Relaxed structures from a DFT study of Se on Si's site at the perfect screw dislocation in Si (Fd-3m)

They can include metastable forms and reference structures, such as a clean host or a free molecule. Learned potentials proposed many of the starting structures, and made any amorphous part.

The defect in the dipole's cell (SeSi575, charge +1, net moment 1 μB), relaxed in r2SCAN:
576
Lattice="20.3435 -18.8596 1.9249 19.8426 18.8596 -1.9245 0 0 15.3992" pbc="T T T"
Si 28.875 9.834 -0.921
Si 26.636 6.73 -0.678
Si 13.281 8.964 -0.697
Si 26.646 9.079 -0.697
Si 13.277 6.608 -0.626
Si 15.501 9.768 -0.559
Si 24.41 13.012 -0.563
Si 17.759 5.872 -0.456
Si 24.423 5.924 -0.494
Si 19.97 9.036 -0.487
Si 22.19 9.844 -0.518
Si 15.502 12.125 -0.541
Si 22.188 12.202 -0.481
Si 17.721 12.927 -0.457
Si 19.976 6.68 -0.435
Si 17.787 3.518 -0.312
Si 17.706 15.281 -0.342
Si 19.916 16.099 -0.309
Si 19.862 18.451 -0.075
Si 26.674 -0.376 0.042
Si 15.734 0.361 -0.023
Si 39.077 0.379 -0.025
Si 13.57 -0.455 0.052
Si 5.601 0.445 0.074
Si 34.654 3.475 0.23
Si 30.866 3.714 0.168
Si 5.492 2.788 0.347
Si 24.64 -3.51 0.401
Si 13.503 -2.813 0.365
Si 28.791 0.529 0.352
Si 26.861 -2.703 0.543
Si 7.722 3.51 0.602
Si 11.301 -6.019 0.733
Si 11.317 -3.701 0.651
Si 7.711 5.884 0.698
Si 29.139 -6.67 0.832
Si 9.925 6.652 1.047
Si 29.931 6.855 1.02
Si 9.923 9.016 0.965
Si 29.97 9.168 1.01
Si 9.045 -6.671 1.058
Si 31.353 -5.897 1.164
Si 31.342 -3.518 1.246
Si 12.158 9.762 1.181
Si 14.408 5.842 1.346
Si 27.712 6.038 1.263
Si 25.535 9.859 1.272
Si 25.54 12.222 1.317
Si 6.764 -2.66 1.38
Si 12.206 2.676 1.35
Si 27.548 3.715 1.395
Si 16.63 6.64 1.443
Si 23.31 6.709 1.439
Si 16.625 8.996 1.382
Si 23.311 9.066 1.393
Si 18.845 9.801 1.435
Si 14.374 12.917 1.362
Si 4.547 -3.485 1.497
Si 33.574 -2.79 1.466
Si 14.426 3.484 1.496
Si 21.094 5.9 1.501
Si 18.84 12.156 1.463
Si 21.058 12.964 1.464
Si 10.289 -0.55 1.603
Si 18.909 2.731 1.647
Si 25.427 2.79 1.614
Si 21.117 3.544 1.635
Si 21.035 15.317 1.588
Si 33.47 -0.433 1.704
Si 35.703 0.353 1.845
Si 23.323 -0.393 1.935
Si 2.206 0.415 1.889
Si 12.407 0.353 1.887
Si 18.986 0.381 1.913
Si 25.483 0.427 1.869
Si 16.78 -0.434 1.96
Si 6.682 -0.335 2.02
Si 19.178 -16.13 2.14
Si 21.383 -15.307 2.178
Si 21.271 -3.548 2.214
Si 16.831 -2.786 2.191
Si 35.657 2.694 2.182
Si 21.35 -12.954 2.322
Si 19.084 -6.706 2.341
Si 14.619 -3.587 2.295
Si 23.48 -2.733 2.262
Si 4.368 3.576 2.272
Si 16.886 -12.227 2.373
Si 23.568 -12.149 2.4
Si 16.874 -9.868 2.428
Si 23.563 -9.791 2.437
Si 19.095 -9.062 2.38
Si 14.63 -5.94 2.427
Si 21.302 -5.901 2.35
Si 14.664 -13.035 2.477
Si 25.785 -6.63 2.513
Si 10.155 -2.771 2.518
Si 12.396 -9.073 2.649
Si 25.783 -8.985 2.574
Si 12.414 -6.728 2.646
Si 28.03 -3.495 2.581
Si 8.819 2.869 2.649
Si 30.85 3.775 2.594
Si 28.021 -5.864 2.698
Si 8.716 0.564 2.927
Si 28.777 0.607 2.866
Si 31.068 6.066 2.875
Si 11.059 5.849 3.041
Si 28.853 9.906 2.99
Si 32.503 -6.746 3.087
Si 7.928 -5.856 3.056
Si 7.945 -3.49 3.159
Si 30.238 -2.762 3.194
Si 28.745 2.923 3.213
Si 11.066 3.482 3.183
Si 13.283 6.633 3.229
Si 26.618 6.754 3.232
Si 13.275 8.996 3.156
Si 26.635 9.108 3.197
Si 15.503 9.775 3.286
Si 22.188 9.836 3.332
Si 15.498 12.132 3.295
Si 24.407 13.001 3.279
Si 34.708 -3.583 3.387
Si 17.755 5.862 3.393
Si 24.407 5.943 3.378
Si 19.972 6.673 3.415
Si 19.969 9.029 3.361
Si 22.188 12.193 3.366
Si 17.718 12.934 3.389
Si 36.925 -2.79 3.513
Si 3.4 -2.72 3.476
Si 15.565 2.696 3.48
Si 17.781 3.508 3.537
Si 24.377 3.589 3.536
Si 17.702 15.29 3.5
Si 19.913 16.102 3.54
Si 22.192 2.764 3.606
Si 36.881 -0.436 3.724
Si 26.751 -0.333 3.745
Si 32.465 0.4 3.728
Si 3.251 -0.379 3.803
Si 15.607 0.354 3.836
Si 22.28 0.413 3.849
Si 39.088 0.381 3.796
Si 19.846 18.452 3.789
Si 13.382 -0.459 3.936
Si 20.094 -0.408 3.87
Si 5.415 0.437 3.89
Si 22.504 -16.095 4.079
Si 18.034 -15.349 4.09
Si 17.948 -3.572 4.132
Si 20.158 -2.759 4.111
Si 30.375 -0.541 4.112
Si 34.484 3.502 4.143
Si 24.63 -3.49 4.248
Si 13.491 -2.802 4.215
Si 32.236 2.74 4.176
Si 5.482 2.795 4.195
Si 18.013 -12.995 4.269
Si 24.689 -12.931 4.327
Si 20.231 -12.183 4.259
Si 20.219 -9.826 4.306
Si 22.441 -9.02 4.348
Si 15.752 -6.725 4.338
Si 22.434 -6.661 4.3
Si 17.971 -5.926 4.26
Si 15.752 -9.081 4.367
Si 24.656 -5.852 4.394
Si 26.849 -2.664 4.364
Si 13.51 -12.229 4.457
Si 26.911 -12.15 4.501
Si 13.531 -9.877 4.516
Si 26.909 -9.796 4.515
Si 11.258 -3.517 4.468
Si 7.664 3.686 4.487
Si 11.26 -5.889 4.575
Si 7.67 6.004 4.564
Si 29.143 -6.686 4.684
Si 29.137 -9.044 4.76
Si 29.961 6.772 4.845
Si 9.927 9.024 4.815
Si 9.922 6.666 4.891
Si 29.99 9.108 4.855
Si 9.031 -6.61 4.951
Si 31.395 -6.018 4.996
Si 31.405 -3.697 5.055
Si 27.763 5.929 5.111
Si 12.156 9.775 5.056
Si 25.512 9.891 5.138
Si 6.777 -2.695 5.205
Si 12.219 2.647 5.229
Si 27.716 3.554 5.239
Si 14.408 5.83 5.194
Si 16.628 8.991 5.226
Si 25.521 12.242 5.182
Si 14.382 12.905 5.21
Si 4.555 -3.502 5.335
Si 33.588 -2.793 5.306
Si 16.631 6.633 5.292
Si 23.297 6.718 5.305
Si 23.3 9.074 5.255
Si 18.848 9.799 5.283
Si 18.846 12.156 5.306
Si 21.066 12.966 5.311
Si 8.698 0.532 5.447
Si 14.437 3.468 5.351
Si 21.084 5.906 5.359
Si 21.049 15.322 5.429
Si 18.892 2.733 5.509
Si 25.515 2.794 5.451
Si 21.094 3.552 5.509
Si 33.657 -0.421 5.561
Si 6.579 -0.371 5.724
Si 18.966 0.381 5.744
Si 25.667 0.447 5.688
Si 35.831 0.362 5.698
Si 16.777 -0.437 5.766
Si 23.449 -0.377 5.779
Si 2.208 0.412 5.783
Si 12.305 0.323 5.883
Si 19.17 -16.129 5.977
Si 21.382 -15.316 6.021
Si 16.824 -2.786 6.033
Si 35.657 2.703 6
Si 14.614 -3.593 6.142
Si 21.284 -3.534 6.069
Si 23.499 -2.719 6.121
Si 4.369 3.573 6.124
Si 21.357 -12.961 6.17
Si 16.88 -12.211 6.214
Si 19.096 -9.052 6.231
Si 19.09 -6.696 6.194
Si 21.309 -5.89 6.203
Si 14.656 -13.008 6.319
Si 23.575 -12.156 6.251
Si 16.874 -9.854 6.275
Si 23.564 -9.8 6.286
Si 14.63 -5.946 6.269
Si 31.095 3.499 6.333
Si 25.79 -9.018 6.417
Si 12.406 -6.72 6.449
Si 25.782 -6.656 6.355
Si 28.002 -3.505 6.399
Si 8.829 2.755 6.353
Si 12.398 -9.075 6.469
Si 28.007 -5.871 6.538
Si 10.164 -2.879 6.517
Si 30.356 -0.581 6.624
Si 31.128 5.861 6.619
Si 10.27 -0.574 6.787
Si 28.872 9.851 6.833
Si 7.905 -5.835 6.942
Si 30.253 -2.888 6.902
Si 11.041 5.844 6.883
Si 32.501 -6.73 6.981
Si 11.033 3.477 7.003
Si 26.633 6.747 7.035
Si 13.281 8.963 6.999
Si 26.641 9.094 7.019
Si 7.912 -3.477 7.056
Si 28.913 2.777 7.111
Si 13.277 6.608 7.072
Si 15.504 9.759 7.13
Si 15.51 12.113 7.137
Si 24.406 13.015 7.149
Si 34.719 -3.6 7.219
Si 17.759 5.873 7.25
Si 24.424 5.934 7.22
Si 19.968 9.038 7.218
Si 22.187 9.847 7.193
Si 22.185 12.204 7.225
Si 17.725 12.924 7.235
Si 3.422 -2.723 7.318
Si 15.578 2.704 7.345
Si 19.975 6.682 7.275
Si 17.715 15.278 7.342
Si 36.929 -2.794 7.365
Si 22.226 2.766 7.448
Si 17.785 3.52 7.403
Si 24.433 3.579 7.375
Si 19.925 16.097 7.381
Si 32.408 0.314 7.453
Si 36.896 -0.444 7.602
Si 19.874 18.448 7.608
Si 3.385 -0.379 7.658
Si 20.077 -0.406 7.7
Si 26.661 -0.369 7.72
Si 15.736 0.362 7.681
Si 22.283 0.412 7.658
Si 39.082 0.381 7.661
Si 13.572 -0.454 7.756
Si 5.608 0.439 7.771
Si 22.503 -16.094 7.93
Si 18.032 -15.337 7.923
Si 17.94 -3.568 7.979
Si 20.152 -2.757 7.957
Si 28.786 0.539 7.969
Si 5.501 2.784 8.04
Si 34.538 3.477 7.997
Si 18.014 -12.986 8.107
Si 20.232 -12.18 8.101
Si 22.435 -6.665 8.149
Si 17.963 -5.924 8.11
Si 24.641 -3.506 8.099
Si 13.504 -2.813 8.068
Si 32.325 2.637 8.075
Si 24.691 -12.932 8.187
Si 20.221 -9.825 8.152
Si 15.749 -9.084 8.218
Si 22.442 -9.021 8.195
Si 15.744 -6.726 8.19
Si 24.658 -5.865 8.24
Si 26.864 -2.696 8.234
Si 13.517 -12.227 8.292
Si 7.728 3.508 8.298
Si 26.905 -12.131 8.399
Si 13.519 -9.863 8.363
Si 26.906 -9.78 8.392
Si 11.303 -6.017 8.44
Si 11.318 -3.699 8.356
Si 7.712 5.882 8.397
Si 29.14 -6.675 8.528
Si 29.142 -9.039 8.611
Si 30.024 6.64 8.642
Si 9.925 6.65 8.746
Si 9.922 9.013 8.664
Si 30.027 9.013 8.684
Si 9.047 -6.657 8.796
Si 31.357 -5.913 8.862
Si 31.355 -3.539 8.938
Si 27.763 6.005 8.934
Si 12.158 9.755 8.881
Si 27.789 3.688 9.019
Si 14.405 5.843 9.047
Si 25.539 9.857 8.989
Si 25.54 12.22 9.028
Si 14.391 12.871 9.049
Si 33.602 -2.856 9.15
Si 6.764 -2.661 9.095
Si 12.201 2.676 9.052
Si 16.626 6.644 9.144
Si 16.62 9 9.083
Si 23.313 9.066 9.104
Si 18.84 9.804 9.136
Si 4.544 -3.483 9.204
Si 14.419 3.485 9.198
Si 21.101 5.901 9.21
Si 23.319 6.708 9.154
Si 18.836 12.158 9.164
Si 21.052 12.967 9.167
Si 10.287 -0.549 9.309
Si 33.539 -0.516 9.343
Si 25.591 2.792 9.287
Si 21.031 15.32 9.289
Si 18.916 2.732 9.362
Si 21.129 3.545 9.359
Si 35.747 0.331 9.535
Si 23.339 -0.383 9.636
Si 2.216 0.414 9.579
Si 12.405 0.353 9.589
Si 18.988 0.381 9.62
Si 25.507 0.432 9.566
Si 16.781 -0.435 9.664
Si 6.681 -0.336 9.727
Si 19.178 -16.126 9.807
Si 35.733 2.68 9.818
Si 21.385 -15.304 9.862
Si 21.277 -3.543 9.914
Si 16.83 -2.789 9.893
Si 21.348 -12.951 10.019
Si 19.086 -6.703 10.04
Si 21.305 -5.897 10.05
Si 14.618 -3.594 9.998
Si 23.489 -2.727 9.961
Si 4.379 3.576 9.961
Si 16.885 -12.221 10.061
Si 23.567 -12.147 10.099
Si 16.873 -9.863 10.124
Si 23.564 -9.79 10.136
Si 19.096 -9.059 10.079
Si 14.629 -5.95 10.129
Si 31.175 3.438 10.135
Si 14.662 -13.026 10.154
Si 25.789 -6.628 10.211
Si 10.153 -2.772 10.224
Si 12.411 -9.096 10.344
Si 25.785 -8.984 10.273
Si 12.414 -6.747 10.348
Si 28.04 -3.495 10.273
Si 8.816 2.869 10.349
Si 28.028 -5.866 10.394
Si 28.803 0.553 10.49
Si 31.18 5.798 10.498
Si 8.713 0.565 10.632
Si 11.057 5.849 10.741
Si 28.907 9.788 10.675
Si 32.506 -6.755 10.788
Si 7.932 -5.863 10.784
Si 7.946 -3.492 10.877
Si 30.261 -2.782 10.889
Si 28.96 2.84 10.86
Si 11.061 3.483 10.883
Si 13.28 6.633 10.93
Si 26.671 6.709 10.922
Si 13.273 8.995 10.859
Si 26.663 9.067 10.889
Si 15.5 9.774 10.992
Si 22.183 9.84 11.034
Si 15.498 12.128 11.007
Si 24.402 13.004 10.982
Si 34.746 -3.646 11.06
Si 17.75 5.866 11.094
Si 24.447 5.924 11.074
Si 19.968 6.676 11.115
Si 19.964 9.032 11.062
Si 22.182 12.196 11.068
Si 17.716 12.932 11.094
Si 36.945 -2.808 11.206
Si 3.396 -2.717 11.18
Si 15.557 2.694 11.179
Si 17.77 3.509 11.237
Si 24.494 3.57 11.221
Si 17.701 15.287 11.21
Si 19.911 16.102 11.245
Si 22.268 2.763 11.301
Si 36.923 -0.455 11.413
Si 26.777 -0.347 11.434
Si 32.576 0.153 11.394
Si 3.248 -0.376 11.504
Si 15.603 0.351 11.536
Si 39.121 0.372 11.486
Si 19.847 18.452 11.499
Si 13.379 -0.465 11.636
Si 20.105 -0.406 11.571
Si 5.41 0.441 11.591
Si 22.298 0.412 11.552
Si 22.519 -16.095 11.758
Si 18.088 -15.342 11.771
Si 17.95 -3.575 11.832
Si 20.162 -2.759 11.811
Si 30.388 -0.548 11.795
Si 34.714 3.486 11.81
Si 24.636 -3.491 11.945
Si 13.488 -2.81 11.916
Se 32.491 2.53 11.93
Si 5.477 2.798 11.895
Si 18.008 -12.991 11.963
Si 24.69 -12.931 12.024
Si 20.23 -12.18 11.958
Si 20.219 -9.824 12.005
Si 22.442 -9.019 12.047
Si 15.752 -6.735 12.04
Si 22.436 -6.661 11.999
Si 17.97 -5.931 11.961
Si 13.542 -12.252 12.138
Si 15.754 -9.093 12.07
Si 24.659 -5.853 12.093
Si 26.859 -2.674 12.059
Si 26.911 -12.151 12.199
Si 13.535 -9.896 12.221
Si 26.908 -9.797 12.214
Si 11.257 -3.533 12.168
Si 7.661 3.686 12.187
Si 11.263 -5.909 12.273
Si 7.669 6.005 12.264
Si 29.141 -6.691 12.384
Si 29.137 -9.048 12.459
Si 30.039 8.945 12.545
Si 9.926 9.025 12.517
Si 9.057 -6.692 12.643
Si 30.051 6.541 12.563
Si 9.921 6.667 12.592
Si 31.393 -6.032 12.699
Si 31.405 -3.714 12.761
Si 27.803 5.873 12.812
Si 12.154 9.775 12.76
Si 25.524 9.874 12.82
Si 6.77 -2.686 12.906
Si 12.213 2.647 12.928
Si 27.901 3.509 12.947
Si 14.405 5.83 12.894
Si 16.623 8.996 12.933
Si 23.306 9.066 12.944
Si 25.527 12.228 12.87
Si 14.38 12.902 12.928
Si 4.55 -3.499 13.039
Si 33.628 -2.914 12.976
Si 21.091 5.903 13.049
Si 16.627 6.637 12.994
Si 23.309 6.708 12.988
Si 18.844 9.802 12.984
Si 18.842 12.158 13.012
Si 21.061 12.97 13.013
Si 25.64 2.776 13.15
Si 14.43 3.467 13.05
Si 21.043 15.326 13.136
Si 33.764 -0.587 13.241
Si 8.694 0.534 13.15
Si 18.899 2.73 13.192
Si 21.108 3.548 13.179
Si 6.573 -0.364 13.428
Si 35.888 0.328 13.39
Si 18.965 0.379 13.439
Si 25.705 0.431 13.392
Si 16.776 -0.441 13.464
Si 23.47 -0.378 13.479
Si 2.207 0.414 13.487
Si 19.228 -16.135 13.648
Si 12.301 0.322 13.58
Si 21.422 -15.313 13.705
Si 16.821 -2.792 13.731
Si 35.804 2.678 13.698
Si 14.611 -3.603 13.841
Si 21.288 -3.536 13.768
Si 23.506 -2.721 13.819
Si 4.366 3.576 13.827
Si 21.36 -12.959 13.867
Si 16.873 -12.237 13.926
Si 23.577 -12.154 13.948
Si 19.092 -9.063 13.933
Si 19.086 -6.704 13.894
Si 21.308 -5.894 13.902
Si 14.627 -13.03 14.039
Si 16.865 -9.871 13.982
Si 23.565 -9.799 13.985
Si 14.626 -5.96 13.97
Si 25.792 -9.017 14.117
Si 12.402 -6.743 14.15
Si 25.783 -6.655 14.055
Si 28.003 -3.504 14.101
Si 8.824 2.756 14.056
Si 12.402 -9.105 14.17
Si 28.007 -5.871 14.238
Si 10.163 -2.883 14.211
Si 30.343 -0.564 14.317
Si 10.267 -0.577 14.483
Si 7.911 -5.853 14.61
Si 30.251 -2.875 14.598
Si 11.041 5.845 14.583
Si 31.099 5.886 14.579
Si 32.497 -6.73 14.689
Si 7.914 -3.49 14.738
Si 11.03 3.477 14.705
Si 34.713 -3.605 14.957
Si 3.416 -2.719 15.021
Si 32.481 0.174 15.032
Si 32.678 2.469 15.009
Si 15.578 2.703 15.036
Si 28.785 2.79 15.043
Si 24.428 3.568 15.029
Si 36.924 -2.798 15.077
Si 22.22 2.76 15.115
Si 36.892 -0.45 15.334
Si 22.284 0.407 15.349
Si 3.379 -0.375 15.365
Si 20.077 -0.41 15.393
Si 22.502 -16.093 15.637
Si 18.141 -15.341 15.599
Si 17.939 -3.572 15.677
Si 20.151 -2.761 15.654
Si 18.023 -12.994 15.814
Si 20.237 -12.18 15.802
Si 22.434 -6.667 15.849
Si 17.96 -5.929 15.809
Si 24.691 -12.929 15.886
Si 20.223 -9.826 15.854
Si 15.741 -9.095 15.926
Si 22.443 -9.022 15.895
Si 15.74 -6.734 15.891
Si 24.656 -5.867 15.941
Si 13.488 -12.251 16.045
Si 26.906 -12.129 16.099
Si 13.509 -9.878 16.075
Si 26.906 -9.778 16.093
Si 29.141 -9.034 16.312
